orthorhombic SnSi3CGe3 (Pmm2) was studied in PBEsol, where its bulk modulus equals 81 GPa.